Calculated properties

At the MACE-MPA-0 (machine-learned potential) level, ScInAlGaO6 (space group #146) shows an enthalpy of formation of -2.6 eV per atom.